## bare NiSi(010), in the setting Pnma, whose b is the shortest axis, surface Ni atom (bonded to 4 Si, and to Br and Ti of the adsorbate; 0.3 Å above the adsorbate-free surface's top heavy atom; one of 2 alike) beside reacted TiBr4 (split into Br3Ti (on Ni and Si) and Br (on Si)), coverage 0.89 per nm²
r2SCAN+rVV10 results
remark: the thin slab distorts; the surface is metastable, as it has a lower form; other products may be lower
Ni-Si bond length (min): 2.24 angstrom
d_max(Ni–Si): 2.37 angstrom
Ni–Br(ads) bond length: 2.60 angstrom
Ni–Ti(ads) bond length: 3.12 angstrom